Calculated properties

AM05 gives the point defect Al_{In}⁰ in InGaAl2N4 (space group Pm, no. 6) (pure-element reservoirs, 32-atom supercell) (remark: doubtful: it includes the strain energy of another functional's geometry) a formation enthalpy of -3.23 eV.
r2SCAN predicts that a neutral Ge vacancy (site 3 of 9) in SnGe9 (space group Cm) (30-atom cell, Sn-rich) (remark: doubtful: it includes the strain energy of another functional's geometry) has a formation enthalpy of 1.30 eV.
SevenNet-0 (machine-learned potential) gives a neutral Si-on-Pt antisite in PtNiSi2 (space group Pmn21) (32-atom cell, from the pure elements) a formation enthalpy of 2.04 eV.
PET-OMat-S (machine-learned potential) predicts that the point defect Te_{Sb}⁰ in a sheet of BiSbTe3 (pure-element reservoirs, 20-atom supercell) has a formation enthalpy of 0.82 eV.
PET-OMat-S (machine-learned potential) predicts that the point defect V_{N}⁰ in SrMg2N2 (space group P-3m1, no. 164) (pure-element reservoirs, 30-atom supercell) has a formation enthalpy of 2.92 eV.
r2SCAN predicts that the point defect V_{Cu}⁰ in L12-ordered Cu3Ag (Ag-rich limit, 32-atom supercell) has a formation enthalpy of 0.93 eV.
PBE predicts that a neutral B interstitial in KIr4O8 (space group I4/m) (26-atom cell, from the pure elements) has a formation enthalpy of -0.01 eV.
WC gives the point defect O_{i}⁰ in MgZnAl4O8 (space group F-43m, no. 216) (pure-element reservoirs, 28-atom supercell) (remark: doubtful: it includes the strain energy of another functional's geometry) a formation enthalpy of 2.22 eV.
PET-OMat-S (machine-learned potential) predicts that the point defect W_{Mo}⁰ (site 1 of 3) in WMo3S8 (space group Pmm2, no. 25) (pure-element reservoirs, 24-atom supercell) (remark: doubtful: it includes the strain energy of another functional's geometry) has a formation enthalpy of 0.21 eV.
MACE-MPA-0 (machine-learned potential) predicts that the point defect V_{In}⁰ in ScPtIn (space group P31m, no. 157) (pure-element reservoirs, 27-atom supercell) has a formation enthalpy of 1.81 eV.
PBE+D3 predicts that a neutral Al-on-P antisite in AlPS2Se2 (space group P-4) (24-atom cell, from the pure elements) (remark: doubtful: it includes the strain energy of another functional's geometry) has a formation enthalpy of 0.11 eV.
MACE-MPA-0 (machine-learned potential) gives the point defect Ni_{Al}⁰ (next to 6 Al, 2 Rh and 6 Ru) in Ru2RhNiAl4 (space group Pmm2, no. 25) (pure-element reservoirs, 32-atom supercell) a formation enthalpy of 2.18 eV.
LDA predicts that the point defect V_{Te}⁰ in HfSTe (space group P-6m2, no. 187) (pure-element reservoirs, 24-atom supercell) (remark: doubtful: it includes the strain energy of another functional's geometry) has a formation enthalpy of 1.73 eV.
MACE-MPA-0 (machine-learned potential) gives a neutral P vacancy (next to 1 Ga and 3 In) in InGa2P3 (space group P3m1) (24-atom cell, from the pure elements) a formation enthalpy of 1.48 eV.
SevenNet-l3i5 (machine-learned potential) predicts that the point defect H_{i}⁰ in stishovite (silicon(IV) oxide) (Si-rich limit, 24-atom supercell) has a formation enthalpy of 1.74 eV.
PBE gives the point defect H_{i}⁰ in Al2AsSb (space group R3m, no. 160) (pure-element reservoirs, 28-atom supercell) (remark: doubtful: it includes the strain energy of another functional's geometry) a formation enthalpy of 1.36 eV.